First-principles data

compound & system & theory & remark & result \\
\hline
interstitial C at the asymmetric 53-degree grain boundary (12 -10 -2 3)/(-4 -6 10 13) in hcp Ru & stability rank 117 (of 123 sites, from the most stable down) by ML interatomic potential, 0.77 solute atoms per nm² of area & RPBE & not checked against measurements & impurity segregation energy from the most stable site in the ruthenium bulk (negative if the impurity is bound) 0.60 eV \\
Mg/O co-substituted wurtzite GaN (4.17% of cation sites Mg, 4.17% of anion sites O) & zero stress, single Ga46Mg2N46O2 SQS, homogeneous polarization switching via the nonpolar h-BN-like phase & DFT (LDA) & the same calculation in r2SCAN+rVV10 missed its lab check; real films switch at far lower fields & intrinsic switching field from the maximum slope of the energy path, forward 39.7 MV/cm; theoretical intrinsic coercivity from the steepest slope of the polarization-reversal path, backward 39.7 MV/cm \\
PF3* → PF2* + F* on Ni/Si-terminated NiSi(111) & - & RPBE//rev-vdW-DF2 & not checked against measurements & reaction energy E_rxn, non-interacting separate adsorbates -1.11 eV \\
α-cristobalite SiO2(101) surface with 4.9 single silanols/nm² & etch step (*O)3SnF + HF(g) → (*O)2SnF2···*OH (HF adding across the Sn-O back bond; Sn in place of the reacting Si atom), 1.63 nm² surface cell & rev-vdW-DF2//r2SCAN+rVV10 & r2SCAN+rVV10 missed its lab check on barriers & transition-state energy relative to the separated reactants -0.29 eV; reverse barrier height 0.43 eV \\